Compound & Space group & Case & Functional & Remark & VBM depth below vacuum [eV] & expt. \\
\hline
ordered InP0.5As0.5 & R3m & (11-20)-oriented surface, film 8.5 angstroms in thickness & PBEsol & - & 5.1 & - \\
Sc2InN3 & P-3m1 & (10-10)-oriented surface, film 11.2 angstroms in thickness & PBE & - & 3.7 & - \\
hexagonal CdTe & P63mc & (10-10)-oriented surface, film 7.9 angstroms in thickness & PBEsol & - & 5.2 & CdTe (F-43m): ionisation energy 5.8 eV \\
BiSbO4 & Cmmm & (010)-oriented surface, film 3.7 angstroms in thickness & PBE+D4 & - & 6.4 & - \\
HfGeO4 & Cmmm & (100)-oriented surface, film 13.1 angstroms in thickness & optB88-vdW & - & 8.0 & - \\
α-SnO & P4/nmm & free-standing 2D crystal, 2 monolayers & PBE+D3(BJ) & - & 4.5 & SnO (P4/nmm): ionisation energy 4.65 eV (film, p-type, measured in air, photoelectron spectroscopy in air) \\
GeSb2Te4 & R3m & free-standing 2D crystal, 1-layer & SCAN & doubtful & 4.7 & - \\
stishovite (SiO2) & - & (110)-oriented surface, film 5.9 angstroms in thickness & HSE06@PBE & - & 9.5 & SiO2 (amorphous): ionisation energy 9.4 eV \\
ordered Ga0.5Al0.5P & R3m & (11-20)-oriented surface, film 3.9 angstroms in thickness & PBE & - & 5.7 & - \\
LaYGeI2 & R3m & free-standing 2D crystal, 1-layer & HSE06 & doubtful & 4.9 & - \\
WMoS3Se & - & free-standing 2D crystal & r2SCAN & doubtful & 6.1 & - \\
Si3N4 & - & (0001) film, about 7 Å thick, with P for the outermost N & LDA & - & 6.0 & - \\
Sc2Ge2Se5 & P-3m1 & free-standing 2D crystal, 1-layer & LDA & - & 6.3 & - \\
MgZnO2 & P3m1 & (11-20) surface, 6.6 Å film & HSE06+D3(BJ) & - & 6.9 & - \\
GeO2 & - & (001) thin film, film thickness ~7 Å & PBE & - & 7.0 & - \\
ZrSSe & - & free-standing 2D crystal & LDA & doubtful & 6.1 & - \\
AlTaN2O & Cc & (010)-oriented surface, film 6.1 angstroms in thickness & PBE & - & 5.0 & - \\
AlGa3Te2SeS & - & free-standing 2D crystal & PBEsol+D3 & doubtful & 5.5 & - \\
Na3LiAgCl3Br2 & Imm2 & (100) surface, 7.9 Å film & WC & - & 5.3 & - \\
ordered PtS0.5Se1.5 & Pm & free-standing 2D crystal, 2 monolayers & r²SCAN+D3(BJ) & doubtful & 5.7 & - \\
Cs2SnI6 & Fm-3m & (111) surface, 6.7 Å film & r2SCAN & - & 6.0 & Cs2SnI6 (Fm-3m): ionisation energy 5.92 eV (approximate value, X-ray photoelectron spectroscopy) \\
α-HgI2 & P42/nmc & sheet, 2 layers & HSE06@PBE & - & 6.6 & - \\
fluorite CdF2 & Fm-3m & (110) surface, 5.6 Å film & PBE & - & 6.8 & CdF2 (Fm-3m): ionisation energy 11.7 eV (photoemission threshold, UPS) \\
InAlPSb & R3m & (11-20)-oriented surface, film 4.3 angstroms in thickness & r2SCAN & - & 5.5 & - \\